Calculated properties

formula	symmetry	case	theory	remark	result
zinc-blende ZnS	-	Cu_Zn defect, net spin 1 μB at charge 0 and 0 μB at charge -1	HSE06 + one-dimensional multiphonon theory	from an extrapolated curve; other routes probably dominate; such values missed their lab check badly, and real capture can be far faster	direct NMP hole capture cross section, 300 K, charge state -1 7.5e-21 cm²; direct NMP hole capture cross section, 150 K, charge state -1 1.2e-22 cm²; direct NMP hole capture cross section, 450 K, charge state -1 1.9e-19 cm²; Cp (300 K, direct multiphonon capture, defect charge q = -1 before capture) 8.5e-14 cm³/s; activation energy of the hole capture cross section near 300 K for charge state -1 0.20 eV
Al on Zn's site with added H near the interface of amorphous Al2O3 on ZnO(11-20)	-	2.3 Å into the ZnO from interface 1	HSE06	one site in one model; not checked against measurements	H binding energy (positive if bound) relative to interstitial H 5.5 Å into ZnO, Fermi level at the ZnO VBM 0.41 eV; binding energy (positive if bound) relative to interstitial H 5.5 Å into the ZnO, Fermi level at mid-gap of ZnO 0.41 eV; binding energy (bound if positive) versus interstitial H at a depth of 5.5 Å in ZnO, Fermi energy at the CBM of ZnO 0.41 eV
InAlP₂ in the P-4m2 structure with 6.25% substitution of In by Si (6.8×10²⁰ cm⁻³)	-	ordered alloy, periodic array of neutral dopants, at the undoped r2SCAN lattice	r2SCAN	the same calculation in HSE06 missed its lab check	spin-orbit correction to the optical effective mass m*_opt in a rigid-band model of the pristine host at equal electron density 1 %
clean (001) surface of InAs in the β2(2×4) structure	-	reaction P2(g) → P2* (adsorption of a growth species), 2.96 nm² cell	r2SCAN+rVV10	not checked against measurements	Ead (< 0 for a bound adsorbate) -1.11 eV
RuAl	Pm-3m	in tension along [210], other stresses relaxed	r2SCAN	-	ΔV/V0 at 15% tensile strain 7.3 %
ZrSi₂	Cmcm	Hf diffusion by exchange with a vacancy, on Zr's site, paired with a vacancy of Zr, axes c < a < b	PBEsol on r2SCAN geometries	the same calculation in r2SCAN missed its lab check	diffusion activation energy at constant vacancy concentration 5.50 eV
HfB₂	P6/mmm	Ag_Hf defect, rich limits set by the pure elements or spontaneous vacancies, ignoring other compounds	PBEsol on r2SCAN geometries	not checked against measurements; may not be converged with the cell's size	solution energy of Ag under Hf-rich conditions, relative to bulk Ag 6.02 eV; solution energy of Ag under B-rich conditions, relative to bulk Ag 2.78 eV
initially bare amorphous Al2O3, after replacing 5.4 O per nm² by 2 Cl each	-	1.11 nm² cell	r2SCAN+rVV10	a rebuilt layer, which a real surface needn't reach; from a provisional projection; one patch of a glass that a learned potential made	bond-averaged Cl-Al ICOHP for added Cl atoms with Al coordination number 2 -4.65 eV; mean Cl-Al bond order (ICOBI) for added Cl bonded to 2 Al 0.54
clean (010)-oriented NiSi surface (Pnma convention, b shorter than a and c)	-	C atom (bonded to O and Co, and to Ni of the surface) of intact adsorbed CoCp(CO)2, coverage 0.89 per nm²	r2SCAN on r2SCAN+rVV10 geometries	the thin slab distorts; the surface is metastable, as it has a lower form; partly dissociated, with a bond stretched by over 18%	net Bader charge of the core-ionized carbon atom, core-hole charge included 0.20 e
HCHO* dissociating to HCO* + H* on Rh(111) at 2.5 Me-amd/nm²	-	1.57 nm² cell, Me-amd: N,N'-dimethylacetamidinate	optB88-vdW//rev-vdW-DF2	the same calculation in rev-vdW-DF2 missed its lab check on clean surfaces' barriers	forward barrier Ea,fwd, referenced to the adsorbed reactant 0.19 eV; reverse activation energy relative to the separately adsorbed products 0.65 eV
antipolar orthorhombic (Pbca) Hf0.5Zr0.5O2 with Na on 6.25% of the cation sites and compensating vacancies on 4.69% of the O sites	-	stress-free, one quasi-random Hf15Zr15Na2O61 cell	r2SCAN+rVV10	not checked against measurements	pseudocubic short-axis length 5.010 Å; intermediate-length cell edge in the pseudocubic setting 5.114 Å; length of the longest pseudocubic cell edge 5.230 Å
thermal ALD of W on W(110) from WH2Cp2, then HI, then H2	-	doses: 10 Pa for 2 s then 100 Pa for 10 s then 100 Pa for 10 s, with 5 s purges	a mean-field microkinetic model on r2SCAN+rVV10//rev-vdW-DF2 (worse than guessing on published processes)	this model missed its lab check; the precursor already loosens a ligand as it lands; the model has no sink for the precursor's carbon, so any that stays limits growth; no growth of W, with solid WC favoured; that may be false, as this functional puts deposition too far uphill	net growth per cycle of tungsten at a deposition temperature of 300 °C 0.00 atoms/nm²; net growth per cycle of tungsten at a deposition temperature of 400 °C 0.00 atoms/nm²